Calculated properties

Q: What does HISS+SOC give for Hf$_2$Pt$_2$Se$_7$Te (#156) (2 GPa) (remark: doubtful: the gap is so narrow that the bands may be crossed or inverted)?
A: The calculated direct gap E$_g$,dir is 1.074 eV.